Computed values

We ran PBE+D3(BJ) on trigonal Pt₃SSe₇Ti [P3m1] (under biaxial strain of +2.4% in the (112̄0) plane) and found that its E_strained − E_unstrained is 7.593 meV per atom and its average in-plane normal stress (+ tensile, − compressive) is 2.407 GPa. We ran MEAM (force field) on monoclinic Fe₂MnNi₃ [C2/m] (-3% [100] uniaxial strain) and found that its E_strained − E_unstrained is 6.419 meV per atom and its uniaxial stress (tension positive) is -5.838 GPa. We ran GFN1-xTB (tight binding) on monoclinic Al₃As₇Ga₄ [Cm] ((100) plane strained biaxially by +2.4%, remaining dimensions unchanged) and found that its E_strained − E_unstrained is 10.65 meV per atom and its average in-plane normal stress (+ tensile, − compressive) is 2.903 GPa. We ran optB88-vdW on rhombohedral ordered AlAs₀.₅Sb₀.₅ [R3m] (-2% [112̄0] uniaxial strain) and found that its E_strained − E_unstrained is 3.135 meV per atom and its uniaxial stress (tension positive) is -1.891 GPa. When Na3ClI2 [P-3m1] (+3% biaxial strain in the (0001) plane, other dimensions held) is calculated with PBE+D3, the E_strained − E_unstrained is 6.306 meV per atom and the average in-plane normal stress (+ tensile, − compressive) is 1.165 GPa. When rhombohedral Al₄GaP₂Sb₃ [R3m] (under biaxial strain of -0.75% in the (101̄0) plane) is calculated with PBEsol, the E_strained − E_unstrained is 1.175 meV per atom and the average in-plane normal stress (+ tensile, − compressive) is -0.965 GPa. When BC8 Ge ((110) plane strained biaxially by +3%, remaining dimensions unchanged) is calculated with PET-OMat-S (machine-learned potential), the E_strained − E_unstrained is 14.72 meV per atom and the average in-plane normal stress (+ tensile, − compressive) is 3.458 GPa. When Al6PAs5 [Pm] (-1.5% biaxial strain in the (001) plane) is calculated with PET-OMat-S (machine-learned potential), the E_strained − E_unstrained is 5.008 meV per atom and the average in-plane normal stress (+ tensile, − compressive) is -2.411 GPa. We ran PBE on TiSiC2 [P3m1] (-3% uniaxial strain along [0001]) and found that its E_strained − E_unstrained is 9.940 meV per atom and its uniaxial stress (tension positive) is -8.744 GPa. We ran MACE-MPA-0 (machine-learned potential) on monoclinic Ge₃N₈Si₂Sn [Pm] (+1.6% [100] uniaxial strain) and found that its E_strained − E_unstrained is 1.414 meV per atom and its uniaxial stress (tension positive) is 2.255 GPa. We ran GFN1-xTB (tight binding) on monoclinic GeN₄Si₂ [P2₁/m] (under biaxial strain of -1.2% in the (001) plane) and found that its E_strained − E_unstrained is 3.270 meV per atom and its average in-plane normal stress (+ tensile, − compressive) is -3.727 GPa. When trigonal AgBr₂K [P3̄m1] (under biaxial strain of +1.5% in the (0001) plane) is calculated with CHGNet 0.3.0 (machine-learned potential), the E_strained − E_unstrained is 0.896 meV per atom and the average in-plane normal stress (+ tensile, − compressive) is 0.295 GPa.